First-principles data

Ti₂CF₂ MXene, atomically thin sheet, 2-layer slab | PBEsol+DMFT | max. long-lived d moment (PM state) 0.129 Bohr magnetons | max. instantaneous d moment 1.474 Bohr magnetons | QP mass enhancement 1.202
pyrite-type SiN₂, Ru incorporated on the Si sublattice (Ru_{Si}), 25% Ru-doped | PBEsol+DMFT | max. long-lived d moment (PM state) 1.497 Bohr magnetons | max. instantaneous d moment 1.994 Bohr magnetons
full-Heusler MnPd₂Sn | PBEsol+DMFT | max. long-lived d moment (PM state) 3.942 Bohr magnetons | max. instantaneous d moment 4.022 Bohr magnetons
rhombohedral BiFeO₃ (space group R3c), Zn incorporated on the Bi sublattice (Zn_{Bi}), 1-in-6 replacement | PBEsol+DMFT | max. long-lived d moment (PM state) 4.685 Bohr magnetons | max. instantaneous d moment 4.715 Bohr magnetons